Computed values

At the r²SCAN level, Sn3PbF12 (P4/mmm, #123) (remark: doubtful: the cell and its end members may not have kept one structure) shows a ΔH_mix relative to SnF3 (Fm-3m) and PbF3 (Fm-3m) of -21.74 meV per atom.